First-principles data

| Crystal | Space group | Case | Method | Remark | Calculated energy gap [eV] | measured |
|---|---|---|---|---|---|---|
| Mg₄As₂BrCl | P2/m | - | DFT (LDA) | doubtful: the cell's symmetry or starting geometry may have kept it from a lower structure | 0.49 | - |
| TiTa | Cmmm | -0.5% biaxial strain in the (010) plane | DFT-PBEsol | - | 0.00 | - |
| titanium(I) fluoride (TiF) | Fm3̄m | at a pressure of 10 GPa | DFT-r2SCAN | - | 0.00 | - |
| La₄TiCAs₄ | P6̄m2 | - | DFT-PBE | - | 0.00 | - |
| tungsten(IV) sulfide (WS₂) | P6₃/mmc | - | GFN1-xTB (tight binding) | - | 1.85 | band gap = 1.4 eV (bulk, indirect) |
| Cu₃TaSe₂Te₂ | Cmm2 | - | HSE03 | - | 1.67 | - |
| Ge₃Si₇ | Cm | uniaxially strained by +1.2% along [100] | LAK | - | 0.98 | Si0.70Ge0.30 (alloy, amorphous): optical gap = 1.5 eV (film, hydrogenated (a-Si1-xGex:H)) |
| nickelous bromide (NiBr₂) | P3̄m1 | relaxed from the octahedral 1T phase | rev-vdW-DF2 | - | 0.42 | NiBr2 (phase not stated): band gap = 3.5 eV (charge-transfer gap) |